First-principles data

- MnRuNi2Al4 (P4/mmm, #123): PBEsol mean atomic volume 12.3 A^3/atom
- TaNb3Au8 (Immm, #71): PBEsol mean density of states in a window of roughly ±0.4 eV centred on EF 0.351 states/eV per atom
- Mg2CuAlTe4 (I-42m, #121): r2SCAN lowest zone-centre optic mode frequency (negative when imaginary) 54.28 cm^-1
- MgZnHg2Te4 (I-42m): PET-MAD-S 1.6+D3(BJ) (machine-learned potential) (remark: without LO-TO splitting) highest Γ-point phonon frequency 256 cm^-1
- Ba3In2O6 (I4/mmm), -0.75% uniaxial strain along [100]: optB88-vdW CBM effective mass 0.30 m₀
- Ti2VTe4 (P-1, #2), +2.4% biaxial strain in the (001) plane: PBEsol+DMFT largest long-lived d-shell local moment in the paramagnetic state 2.523 Bohr magnetons, largest instantaneous d-shell magnetic moment 2.858 Bohr magnetons
- Ti6IrBi (Pm-3, #200): vdW-DF-C09 (remark: without LO-TO splitting) highest Γ-point phonon frequency 316 cm^-1
- CaNiSn (P4/nmm, #129), -1% uniaxial strain along [001]: HLE17 mean density of states in a window of roughly ±0.2 eV centred on EF 0.732 states/eV per atom